First-principles data

Within r2SCAN+rVV10 with HSE06 band edges, germanium-site zirconium in alpha-germanium telluride (remark: not converged with the cell's size; spin-orbit coupling matters here, and is left out; less sure for a partly filled d or f shell; may be too deep; a charge may not be stable; only probably shallow; this method missed its lab check) is found to have a (+/0) charge transition level above the VBM of 0.64 eV and a (+/0) charge transition level below the CBM of 0.08 eV.
Hf0.5Zr0.5O2 in the tetragonal P42/nmc phase with 9.38% cerium substitution on the cation sublattice (zero pressure, one Zr15Hf14Ce3O64 SQS) was studied in DFT-PBEsol (remark: the same calculation in r2SCAN+rVV10 missed its lab check; functionals disagree widely), where its average clamped static dielectric constant equals 54.9, its minimum principal static dielectric constant (clamped, constant strain) equals 22.2, its intermediate principal static κ at fixed strain equals 63.5 and its largest principal static relative permittivity ε^S equals 79.0.
Within rev-vdW-DF2//r2SCAN+rVV10, the etch step (*O)2SiF2 + ClF3(g) → (*O)SiF3 + *OClF2 (ClF3 breaking the Si-O back bond; once the site has reacted with 1 HF) on α-cristobalite SiO2(101) with a surface F concentration of 4.9 × 10¹⁴ atoms/cm² (in-plane cell area of 1.63 nm²) (remark: r2SCAN+rVV10 missed its lab check on barriers; a lower path may exist; other bonds change too) is found to have an Ea,rev of 0.77 eV.
Within DD-r2SCAN, Cr on In's site in bixbyite In2O3 (space group Ia-3) (on the In site with 6 O neighbours at a mean 2.18 Å, net spin 2 μB at charge +1 and 3 μB at charge 0, in a metastable form at charge +1) (remark: such barriers missed their lab check, and real ones can be far lower) is found to have a classical electron capture barrier at charge +1 from the configuration coordinate diagram of 0.47 eV and an Eb (Marcus), electron capture, q = +1 of 0.51 eV.
Within DFT (r2SCAN), P substituting for Cu at the (112)[1-10] symmetric tilt grain boundary in θ-CuAl2 (substituting for Cu on the boundary plane, one solute atom per 0.83 nm²) (remark: not checked against measurements) is found to have a solute segregation energy, referenced to a substitutional site in bulk CuAl2 (negative values favour segregation) of -0.15 eV.
Within harmonic transition-state theory on r2SCAN+rVV10//rev-vdW-DF2, Si2H6* → 2 SiH3* on Si-terminated NbSi2(10-12) (remark: the same calculation in rev-vdW-DF2 missed its lab check on barriers; it probably has a faster way to split; the saddle is mainly another motion than the bond's breaking) is found to have a log10 of the forward rate constant in s⁻¹ at 200 °C of 10.1, a log10 of the forward rate constant in s⁻¹ at 300 °C of 10.5, a log10 of the forward rate constant in s⁻¹ at 400 °C of 10.8, a log10 of the reverse reaction rate per site in s⁻¹ at unit coverages and 300 °C of 2.2 and a reactive sticking coefficient at 300 °C (log10) of 0.0.
Zirconium-site osmium in monoclinic zirconia (net spin moment: 2 μB for charge 0, 1 μB for charge -1) was studied in HISS (remark: such values missed their lab check), where its reorganisation energy λ for q = 0, starting at the q = -1 equilibrium geometry equals 0.93 eV, its Huang–Rhys factor on the q = 0 potential energy surface, starting from the q = -1 structure equals 16, its effective phonon energy ħΩ in charge state 0, along the 0/-1 configuration coordinate equals 52 meV, its reorganisation energy λ for q = -1, starting at the q = 0 equilibrium geometry equals 0.93 eV, its Huang–Rhys factor on the q = -1 potential energy surface, starting from the q = 0 structure equals 16 and its effective phonon energy ħΩ in charge state -1, along the 0/-1 configuration coordinate equals 50 meV.
Within PBEsol on HSE06 geometries, a strontium vacancy in tetragonal strontium titanate (space group No. 140) (charge -1, spin 1/2, about C1 symmetry, nucleus: O with 2 Ti at 1.86 to 1.98 Å and 3 Sr at 2.68 to 2.83 Å, 2.79 Å from the atom with the most spin, mean of 2 alike) (remark: this charge is never the stable one; some of the distortion may be the host's own) is found to have an isotropic hyperfine interaction with the oxygen-17 nucleus of -1.98 MHz, an anisotropic part b of the ¹⁷O hyperfine interaction (A∥ = a_iso + 2b) of -6.23 MHz, a ¹⁷O quadrupole coupling constant of -0.33 MHz and an integrated spin magnetization in the atom's Voronoi volume of 0.039 electrons.
The reaction WF6 → WF5* + F* (dissociative adsorption) on bare (10-10) surface of wurtzite ZnO (surface supercell of 1.34 nm²) was studied in ωB97M-V//r2SCAN+rVV10 (remark: r2SCAN+rVV10 missed its lab check on barriers), where its activation barrier relative to the adsorbed state equals 0.38 eV, its transition-state energy relative to the separated reactants equals -1.88 eV and its Ea,rev equals 0.15 eV.
[Zn(C2H3O2)(H2O)5]+ (solvent: water) (octahedral, singlet, ligand bound by 1 carboxyl O; ligand, in any protonation state: acetate) was studied in B3LYP-D4/C-PCM with 12 explicit outer waters, where its mean length of the Zn–O bonds to the ligand's carboxyl donors equals 2.133 Å, its average zinc–water bond length equals 2.145 Å, its number of solute–outer water hydrogen bonds with the solute as donor equals 9 and its number of hydrogen bonds accepted from outer-sphere water molecules equals 7.
Within r2SCAN + Boltzmann transport with a constant mean free path, Pd16S7 (space group No. 217) (crystal structure from r2SCAN) (remark: this method missed its lab check; the bands' parts of the mean Hall coefficient nearly cancel, so unequal scattering could change even its sign) is found to have an ordinary low-field Hall coefficient RH at 295 K (negative for electrons) of 2.48 ×10⁻¹⁰ m³/C.
Within HSE06 (partly with r2SCAN force constants) + T-matrix and Boltzmann transport, oxygen-site carbon in beta-gallium oxide (space group No. 12) (threefold (two tetrahedral Ga neighbors) O site, charge +4, C relaxed off the site, like an interstitial beside a vacancy, no free-carrier scattering, 1e20 defects/cm³, axes b < c < a) (remark: the same calculation in r2SCAN missed its lab check on dopants that give free carriers; the defect's scattering is probably a little low; rough, as an atom is too loosely held to be harmonic) is found to have a lattice thermal conductivity along the a axis at 300 K of 5.28 W/(m·K), a b-axis lattice thermal conductivity κ_lat at 300 K of 9.43 W/(m·K) and a lattice contribution to the thermal conductivity normal to both the a and b axes at 300 K of 8.62 W/(m·K).
Within r2SCAN+rVV10, Rh_W point defect in suspended monolayer 2H-WSe2 (remark: such values missed their lab check) is found to have a (2+/+) charge transition level above the VBM of -0.45 eV, a (2+/+) charge transition level below the CBM of 2.15 eV, a vacuum-aligned ε(+2/+1) of -5.79 eV, a (+/0) charge transition level above the VBM of 0.42 eV, a (+/0) charge transition level below the CBM of 1.28 eV and a vacuum-aligned ε(+1/0) of -4.92 eV.
Within r2SCAN+rVV10, tetragonal-phase (P4mm) PbZr0.5Ti0.5O3(001) with SrO-terminated SrIrO3(001) top and bottom contacts shorted together (17 cation planes thick, ending in (Zr,Ti)O2, ordered alloy, cubic perovskite SrIrO3 strained to fit the film, abrupt single-domain model, planes counted from the interface that the polarization points away from) (remark: not checked against measurements) is found to have an out-of-plane polar cation–anion displacement in cation layer 13 of 0.28 Å, an out-of-plane polar cation–anion displacement in cation layer 14 of 0.37 Å, an out-of-plane polar cation–anion displacement in cation layer 15 of 0.28 Å, an out-of-plane polar cation–anion displacement in cation layer 16 of 0.36 Å and an out-of-plane polar cation–anion displacement in cation layer 17 of 0.25 Å.
gaseous SiFCl3 (name: trichlorofluorosilane) was studied in binary-encounter-Bethe (BEB) theory on Hartree-Fock orbitals with an ωB97M-V threshold (remark: not checked against measurements), where its electron energy at the ionization cross section maximum equals 78 eV.
Within B3LYP-D4/C-PCM, the third transition state in the aqueous cleavage of the Si-O bond of SiF3-OSiH3 (a cluster model of SiO2) by two HF (3 further explicit waters, etchant at 1 mol/L, its parts already together, associative path; at this point: Si-O breaks and H transfer) is found to have an interatomic distance r(Si-O) for the bond to the departing group of 2.529 Å and a magnitude of the unstable-mode frequency of 40 cm-1.